DFT results

| Formula | Symmetry | Functional | Result | measured |
|---|---|---|---|---|
| Sr4UON4 | #87 | r2SCAN | crystal density 6.31 g/cm³; decomposition energy ΔEd (compound minus competing phases) 7 meV/atom; E_coh per atom 5.08 eV per atom | - |
| Hf12Re3Os6Ag5 | #65 | r2SCAN | crystal density 15.91 g/cm³; decomposition energy ΔEd (compound minus competing phases) 32 meV/atom; E_coh per atom 6.68 eV per atom; DOS at the Fermi level 0.37 per eV per atom | - |
| BeF2 | Cmcm | r2SCAN | crystal density 2.53 g/cm³; decomposition energy ΔEd (compound minus competing phases) 45 meV/atom; E_coh per atom 5.31 eV per atom | BeF2 (amorphous): density 1.986 g/cm³ (298 K); BeF2 (phase not stated): cohesive energy 1502 kJ/mol (atomization energy of the solid, per formula unit) |
| RhIrB2 | #187 | r2SCAN | crystal density 12.77 g/cm³; decomposition energy ΔEd (compound minus competing phases) 5 meV/atom; E_coh per atom 6.55 eV per atom; DOS at the Fermi level 0.13 per eV per atom | - |
| radium telluride | #221 | r2SCAN+rVV10 | crystal density 7.33 g/cm³; decomposition energy ΔEd (compound minus competing phases) 104 meV/atom; E_coh per atom 3.98 eV per atom | - |
| TiSi2N4 | #166 | r2SCAN | crystal density 3.63 g/cm³; decomposition energy ΔEd (compound minus competing phases) 127 meV/atom; E_coh per atom 6.04 eV per atom | - |
| Co9Ga8Sb2 | #139 | r2SCAN | crystal density 8.75 g/cm³; decomposition energy ΔEd (compound minus competing phases) 64 meV/atom; E_coh per atom 3.82 eV per atom; DOS at the Fermi level 0.32 per eV per atom | - |
| NaInH4 | #63 | r2SCAN | crystal density 2.63 g/cm³; decomposition energy ΔEd (compound minus competing phases) 73 meV/atom; E_coh per atom 2.17 eV per atom | - |
| CaBi2O6 | #87 | r2SCAN | crystal density 5.80 g/cm³; decomposition energy ΔEd (compound minus competing phases) 120 meV/atom; E_coh per atom 4.02 eV per atom | - |
| CeBN2 | #167 | r2SCAN | crystal density 5.91 g/cm³; decomposition energy ΔEd (compound minus competing phases) 15 meV/atom; E_coh per atom 6.47 eV per atom | - |
| RbZn13 | #226 | r2SCAN | crystal density 6.83 g/cm³; decomposition energy ΔEd (compound minus competing phases) -56 meV/atom; E_coh per atom 1.50 eV per atom; DOS at the Fermi level 0.14 per eV per atom | - |
| Ni4PdPtIr2O16 | #35 | r2SCAN | crystal density 8.07 g/cm³; decomposition energy ΔEd (compound minus competing phases) 47 meV/atom; E_coh per atom 4.47 eV per atom; DOS at the Fermi level 0.46 per eV per atom | - |
| BiAl3Te6 | #163 | r2SCAN | crystal density 3.85 g/cm³; decomposition energy ΔEd (compound minus competing phases) 4 meV/atom; E_coh per atom 3.15 eV per atom | - |
| lanthanum(III) molybdate | #15 | r2SCAN | crystal density 4.87 g/cm³; decomposition energy ΔEd (compound minus competing phases) -7 meV/atom; E_coh per atom 6.20 eV per atom | density 4.77 g/cm³ (289 K) |
| Na2CeHgF8 | #129 | r2SCAN | crystal density 5.43 g/cm³; E_coh per atom 4.23 eV per atom | - |
| BaAc2GeSe2 | #51 | r2SCAN+rVV10 | crystal density 6.64 g/cm³; decomposition energy ΔEd (compound minus competing phases) 18 meV/atom; E_coh per atom 5.10 eV per atom; DOS at the Fermi level 0.07 per eV per atom | - |